Simulation summary

According to HSE06, Li2PtBr6 (Fm-3m, No. 225) has a formation energy per atom of -0.83 eV per atom.

At the PBEsol level, FePt2Cd (P4/mmm, No. 123) shows a N(E) within ~0.2 eV of EF of 0.597 states/eV per atom, a mean carrier speed at the Fermi energy of 4.883 10⁵ m/s, a spin polarization near the Fermi level of -48.55 %, a Hill-averaged shear modulus GH of 72.07 GPa, a VRH-averaged elastic modulus E of 192.2 GPa and a single-crystal elastic constant C11 of 305.4 GPa.